At the r2SCAN+rVV10 level, ZrCl4 adsorption on GaAs(110) bearing Ga–OH and As–H terminations, one per top atom (intact molecule, surface coverage 0.74 nm^-2) (remark: the surface is metastable, as it has a lower form; at best metastable, as a reacted form is lower in r2SCAN+rVV10) shows a shortest bond from adsorbate Zr to surface O of 2.25 angstrom and a largest change in Zr–Cl bond distance upon adsorption of 0.189 angstrom.